| Formula | Case | Functional | net dipole moment [D] | Lowest harmonic frequency ω$_{min}$ [cm^-1] |
|---|---|---|---|---|
| gaseous ZnC7H14O2, the monomer of Zn4(C5H9O2)4(Et)4 (C5H9O2 has SMILES [O-]CC1CCCO1) | corresponding to the crystal of space group I41/a with a primitive cell of 2 formula units | rev-vdW-DF2 | 3.04 | 41 |